Compound  Space group  Functional  ΔE(VB1–VB2) [eV]
thortveitite-type indium germanate  #12  r²SCAN  0.02
monoclinic Cu₂Se₄ThTl₂  #12  r²SCAN+rVV10  0.22
hexagonal AuNa₅P₂  #194  r²SCAN  0.00
TlCuThSe3  Cmcm  r²SCAN+rVV10  0.00